Simulation summary

## bare Mo(110) versus hydroxylated hexagonal La2O3(0001), with 10.0 OH per nm², initial uptake of MoF6 with no inhibitor, precursor at 10 Pa
transition-state theory on optB88-vdW//r2SCAN+rVV10 (no better than guessing on published processes) results
remark: r2SCAN+rVV10 missed its lab check on sticking probabilities; first steps on ideal surfaces, not a film's selectivity; the slab has a lower form; this approach missed its lab check on selectivity; uptake on La2O3 may be too high; uptake on Mo(110) may be too high
log10(R_Mo(110)/R_La2O3) for uptake at 250 °C: 0.0
log10(R_Mo(110)/R_La2O3) for uptake at 400 °C: 0.0
log10(R_Mo(110)/R_La2O3) for uptake at 550 °C: 0.0